DFT results

r2SCAN predicts that melt-quenched amorphous Ta–Au (52 at.% Ta and 48 at.% Au) (remark: a learned potential made the glass) has a density of 17.12 g/cm3, a mean coordination number ⟨r⟩ of 12.1, a mean bond length ⟨d⟩ of 2.931 Å and an energy of formation ΔEf of 0.0528 eV/atom.
r2SCAN+rVV10 predicts that glassy LaTiNbOx (La:Ti:Nb = 50:31:19) (remark: a learned potential made the glass) has a density of 5.410 g/cm3, a Young modulus of 84.8 GPa, a mean coordination of the cations of 6.48, a mean bond length ⟨d⟩ of 2.269 Å and an energy of formation ΔEf of -3.50 eV/atom.
r2SCAN+rVV10 predicts that glassy Si-B-O-N (cation ratio Si:B = 73:27, N/(N+O) = 0.71) (remark: a learned potential made the glass) has a density of 2.695 g/cm3, a Young modulus of 185 GPa, a mean coordination of the cations of 3.73, a mean bond length ⟨d⟩ of 1.653 Å and an energy of formation ΔEf of -1.46 eV/atom.
r2SCAN+rVV10 predicts that amorphous Bi70Nb15Zr6Te9 oxide (remark: a learned potential made the glass) has a density of 7.588 g/cm3, a Young modulus of 53.3 GPa, a mean coordination of the cations of 5.31, a mean bond length ⟨d⟩ of 2.216 Å and an energy of formation ΔEf of -1.76 eV/atom.
r2SCAN+rVV10 predicts that amorphous Si82Al18 oxynitride with 58% N (remark: a learned potential made the glass) has a density of 2.888 g/cm3, a Young modulus of 187 GPa, a mean coordination of the cations of 4.05, a mean bond length ⟨d⟩ of 1.730 Å and an energy of formation ΔEf of -1.82 eV/atom.
r2SCAN+rVV10 gives amorphous Zn48Ge24W20In8 oxide (remark: a learned potential made the glass) a density of 5.679 g/cm3, a Young modulus of 67.8 GPa, a mean coordination of the cations of 4.54, a mean bond length ⟨d⟩ of 1.919 Å and an energy of formation ΔEf of -1.85 eV/atom.
r2SCAN predicts that melt-quenched amorphous Fe–Co–Zr–B (45 at.% Fe, 35 at.% Co, 5 at.% Zr and 15 at.% B) (remark: a learned potential made the glass) has a density of 7.756 g/cm3, a mean coordination number ⟨r⟩ of 12.3, a mean bond length ⟨d⟩ of 2.511 Å and an energy of formation ΔEf of -0.00283 eV/atom.
r2SCAN predicts that melt-quenched amorphous Ca–Zr–La–B (70 at.% Ca, 20 at.% Zr, 5 at.% La and 5 at.% B) (remark: a learned potential made the glass) has a density of 2.398 g/cm3, a mean coordination number ⟨r⟩ of 12.0, a mean bond length ⟨d⟩ of 3.708 Å and an energy of formation ΔEf of 0.136 eV/atom.
r2SCAN+rVV10 gives glassy SiBBaOx (Si:B:Ba = 58:30:12) (remark: a learned potential made the glass) a density of 2.710 g/cm3, a Young modulus of 50.8 GPa, a mean coordination of the cations of 4.15, a mean bond length ⟨d⟩ of 1.838 Å and an energy of formation ΔEf of -2.90 eV/atom.
r2SCAN+rVV10 predicts that glassy AsSbTeSe (atomic ratio As:Sb:Te:Se = 25:25:25:25) (remark: a learned potential made the glass) has a density of 5.414 g/cm3, a Young modulus of 22.5 GPa, a mean coordination number ⟨r⟩ of 2.62, a mean bond length ⟨d⟩ of 2.669 Å and an energy of formation ΔEf of -0.0217 eV/atom.
r2SCAN gives melt-quenched amorphous Co–Ni–Fe–B (37 at.% Co, 20 at.% Ni, 19 at.% Fe and 24 at.% B) (remark: a learned potential made the glass) a density of 7.986 g/cm3, a mean coordination number ⟨r⟩ of 12.0, a mean bond length ⟨d⟩ of 2.394 Å and an energy of formation ΔEf of -0.0183 eV/atom.
r2SCAN+rVV10 predicts that glassy Si-B-O-N (cation ratio Si:B = 69:31, N/(N+O) = 0.45) (remark: a learned potential made the glass) has a density of 2.425 g/cm3, a Young modulus of 116 GPa, a mean coordination of the cations of 3.65, a mean bond length ⟨d⟩ of 1.617 Å and an energy of formation ΔEf of -1.93 eV/atom.
r2SCAN+rVV10 gives glassy ZnGeWOx (Zn:Ge:W = 60:23:17) (remark: a learned potential made the glass) a density of 5.506 g/cm3, a Young modulus of 65.4 GPa, a mean coordination of the cations of 4.41, a mean bond length ⟨d⟩ of 1.904 Å and an energy of formation ΔEf of -1.81 eV/atom.
r2SCAN+rVV10 gives glassy Ge–Se (16 at.% Ge and 84 at.% Se) (remark: a learned potential made the glass) a density of 4.188 g/cm3, a Young modulus of 12.2 GPa, a mean coordination number ⟨r⟩ of 2.32, a mean bond length ⟨d⟩ of 2.371 Å and an energy of formation ΔEf of -0.0578 eV/atom.
r2SCAN gives melt-quenched amorphous Ta–Ni–Hf (56 at.% Ta, 26 at.% Ni and 18 at.% Hf) (remark: a learned potential made the glass) a density of 14.53 g/cm3, a mean coordination number ⟨r⟩ of 12.5, a mean bond length ⟨d⟩ of 2.901 Å and an energy of formation ΔEf of -0.0305 eV/atom.
a learned potential gives amorphous Sr50Si26Al24 oxide a density of 3.657 g/cm3, a number density of 65.79 atoms/nm³ and an average cation CN of 5.402.
a learned potential gives glassy Ge–Si–Te–Se (18 at.% Ge, 6 at.% Si, 57 at.% Te and 19 at.% Se) a density of 4.878 g/cm3, a number density of 28.66 atoms/nm³ and an average coordination of 2.573.
r2SCAN+rVV10 gives glassy Ge–Si–Se (25 at.% Ge, 11 at.% Si and 64 at.% Se) (remark: a learned potential made the glass) a density of 3.884 g/cm3, a Young modulus of 15.0 GPa, a mean coordination number ⟨r⟩ of 2.69, a mean bond length ⟨d⟩ of 2.360 Å and an energy of formation ΔEf of -0.256 eV/atom.
r2SCAN+rVV10 gives amorphous Ta60Nb30Y10 oxide (remark: a learned potential made the glass) a density of 6.283 g/cm3, a Young modulus of 76.2 GPa, a mean coordination of the cations of 5.71, a mean bond length ⟨d⟩ of 2.001 Å and an energy of formation ΔEf of -3.04 eV/atom.
r2SCAN+rVV10 gives glassy Ge–Te–S (50 at.% Ge, 19 at.% Te and 31 at.% S) (remark: a learned potential made the glass) a density of 4.496 g/cm3, a Young modulus of 32.0 GPa, a mean coordination number ⟨r⟩ of 2.99, a mean bond length ⟨d⟩ of 2.503 Å and an energy of formation ΔEf of -0.0724 eV/atom.
r2SCAN predicts that amorphous Co65Zr15Fe14B6 (remark: a learned potential made the glass) has a density of 8.097 g/cm3, a mean coordination number ⟨r⟩ of 12.2, a mean bond length ⟨d⟩ of 2.592 Å and an energy of formation ΔEf of -0.0232 eV/atom.
r2SCAN+rVV10 predicts that glassy Ge–Sb–Te–Se (16 at.% Ge, 9 at.% Sb, 25 at.% Te and 50 at.% Se) (remark: a learned potential made the glass) has a density of 4.814 g/cm3, a Young modulus of 15.2 GPa, a mean coordination number ⟨r⟩ of 2.44, a mean bond length ⟨d⟩ of 2.524 Å and an energy of formation ΔEf of -0.0994 eV/atom.
r2SCAN+rVV10 gives glassy TaBiLaOx (Ta:Bi:La = 51:36:13) (remark: a learned potential made the glass) a density of 7.971 g/cm3, a Young modulus of 67.4 GPa, a mean coordination of the cations of 5.95, a mean bond length ⟨d⟩ of 2.191 Å and an energy of formation ΔEf of -2.66 eV/atom.
r2SCAN+rVV10 gives glassy TiBiTeOx (Ti:Bi:Te = 62:17:21) (remark: a learned potential made the glass) a density of 5.212 g/cm3, a Young modulus of 73.0 GPa, a mean coordination of the cations of 5.27, a mean bond length ⟨d⟩ of 2.011 Å and an energy of formation ΔEf of -2.54 eV/atom.
r2SCAN+rVV10 predicts that glassy Ge–Te–Se (5 at.% Ge, 69 at.% Te and 26 at.% Se) (remark: a learned potential made the glass) has a density of 5.395 g/cm3, a Young modulus of 19.5 GPa, a mean coordination number ⟨r⟩ of 2.27, a mean bond length ⟨d⟩ of 2.695 Å and an energy of formation ΔEf of 0.0706 eV/atom.
r2SCAN+rVV10 predicts that glassy Sn–Te–Se (15 at.% Sn, 78 at.% Te and 7 at.% Se) (remark: a learned potential made the glass) has a density of 5.805 g/cm3, a Young modulus of 21.3 GPa, a mean coordination number ⟨r⟩ of 2.59, a mean bond length ⟨d⟩ of 2.879 Å and an energy of formation ΔEf of 0.0110 eV/atom.
r2SCAN+rVV10 gives glassy As–Sb–Te (50 at.% As, 11 at.% Sb and 39 at.% Te) (remark: a learned potential made the glass) a density of 5.450 g/cm3, a Young modulus of 23.1 GPa, a mean coordination number ⟨r⟩ of 2.69, a mean bond length ⟨d⟩ of 2.656 Å and an energy of formation ΔEf of 0.0981 eV/atom.
a learned potential predicts that amorphous Si74Sr26 oxide has a density of 2.862 g/cm3, a number density of 66.13 atoms/nm³ and an average cation CN of 4.682.
a learned potential gives glassy SiAlTaOx (Si:Al:Ta = 49.5:40.5:10) a density of 2.944 g/cm3, a number density of 69.62 atoms/nm³ and an average cation CN of 4.182.
r2SCAN+rVV10 predicts that glassy silicon boron oxide (B/(Si+B) = 0.23) (remark: a learned potential made the glass) has a density of 2.151 g/cm3, a Young modulus of 50.5 GPa, a mean coordination of the cations of 3.76, a mean bond length ⟨d⟩ of 1.575 Å and an energy of formation ΔEf of -2.87 eV/atom.
r2SCAN predicts that melt-quenched amorphous Co–Fe–Zr (44 at.% Co, 40 at.% Fe and 16 at.% Zr) (remark: a learned potential made the glass) has a density of 7.953 g/cm3, a mean coordination number ⟨r⟩ of 12.5, a mean bond length ⟨d⟩ of 2.657 Å and an energy of formation ΔEf of -0.0108 eV/atom.
r2SCAN+rVV10 predicts that glassy As–Sb–Te (50 at.% As, 18 at.% Sb and 32 at.% Te) (remark: a learned potential made the glass) has a density of 5.490 g/cm3, a Young modulus of 24.9 GPa, a mean coordination number ⟨r⟩ of 2.74, a mean bond length ⟨d⟩ of 2.664 Å and an energy of formation ΔEf of 0.0901 eV/atom.